First-principles data

TiRh3Ga2 [P4/mmm] by DFT-r2SCAN → σ_abs/V for a small spherical nanoparticle in water at λ = 400–700 nm 13 μm²/μm³, σ_abs/V for a small spherical nanoparticle in water at λ = 700–1350 nm 4.4 μm²/μm³
Rb4Pr3BiS8 [R-3m] by r²SCAN+rVV10 → m_h (∥ ab) 1.2 mₑ, m_h* (∥ c) 12 mₑ
CaMg11Al [C2/m] by DFT-r2SCAN → number of interstitial electrons per formula unit 3.96
Eu2Co2GeC [Immm] by DFT-r2SCAN → mean Eu Bader volume 20.2 Å^3, mean Co Bader volume 16.2 Å^3, mean Ge Bader volume 23.7 Å^3, mean C Bader volume 13.6 Å^3